| Compound | Space group | System | Method | Result |
|---|---|---|---|---|
| Sr4Bi6O13 | Amm2, No. 38 | - | DFT-HSE06 | net magnetization 0.00 μ_B/atom |
| CoNiSi | P6_3/mmc, No. 194 | neutral vacancy on the Ni sublattice | DFT-r2SCAN | ΔM_tot per vacancy 0.08 μ_B |
| NaInTe2 | I4/mcm, No. 140 | - | the study of doping limits (r2SCAN+rVV10, against HSE06's band edges) | VBM-referenced Fermi energy at the hole-doping limit -0.15 eV; CBM energy minus n-type Fermi-level pinning energy 0.16 eV |
| RbAuSe3 | C2/c, No. 15 | - | r2SCAN+rVV10 | net magnetization 0.00 μ_B/atom |